Computed values

formula	system	method	remark	reaction energy relative to the bare film per O replaced by 2 F, consuming HF and releasing H₂O (negative if favorable) [eV]	Δ(E_vac − E_VBM) relative to the bare film (bulk VBM, mean of the two faces) [eV]
slab model of the orthorhombic Pca21 HfO₂ (010) surface (free-standing, 6 cation layers)	polar c axis, 2 O replaced with F (2 F per O) on each face of a 26 Å² surface cell	HSE06 on r²SCAN+rVV10 geometries	not checked against measurements; the bare film is only metastable; it may have no barrier to the lower form; only metastable	-2.433	-0.14